{"compound": "double perovskite NaLa₂TaO₆", "system": "+4.5% shear, axes [010] and [001]", "method": "DFT-PBEsol", "calculated electronic band gap [eV]": 3.96}
{"compound": "monoclinic Fe₂Pd₅Ni₃", "space_group": "C2/m", "method": "MACE-MPA-0 (machine-learned potential)", "formation energy per atom [eV/atom]": -0.02}
{"compound": "α-beryllium diiodide", "space_group": "Ibam", "method": "r2SCAN+D3(BJ)", "remark": "doubtful", "harmonic mean of the directional hole effective masses [m0]": 1.964}
{"compound": "trigonal BeCd₅Te₆", "space_group": "P3m1", "method": "SevenNet-l3i5 (machine-learned potential)", "average volume per atom [A^3/atom]": 34.2}
{"compound": "ScGeBiTe₄", "system": "2D slab, +3% in-plane biaxial strain", "method": "DFT (LDA)", "calculated electronic band gap [eV]": 0.72}
{"compound": "CaLa2MnO6", "space_group": "R-3", "method": "hybrid DFT (HSE06)", "calculated electronic band gap [eV]": 4.29}
{"compound": "YSi2", "space_group": "Fm-3m", "method": "hybrid DFT (HSE06)", "electronic DOS in a window of about ±0.2 eV centered on the Fermi energy [states/eV per atom]": 0.465, "mean Fermi velocity ⟨v_F⟩ [10⁵ m/s]": 9.261, "energy difference ΔE with respect to the I41/amd phase [meV per atom]": 839.9}
{"compound": "trigonal BaGdO₆I", "space_group": "P312", "method": "LC-ωPBE", "net magnetization [μB per atom]": 0.78}